With r2SCAN+U, we obtain for monoclinic potassium copper platinum oxide K₂CuPt₂O₆ in C2/m, #12 a computed least direct gap of 1.71 eV and a computed band gap with spin-orbit coupling of 1.69 eV.
With DFT-r2SCAN, we obtain for Rb2Zn2O3 in C2/m a volume of 16.4 Å³ per atom.